CaPdBN (P4/nmm): theory against experiment

Lattice constant c: calculated: r2SCAN 7.608 Å | expt.: 7.609 Å (tetragonal)
Lattice constant a: calculated: r2SCAN 3.766 Å | expt.: 3.774 Å (tetragonal)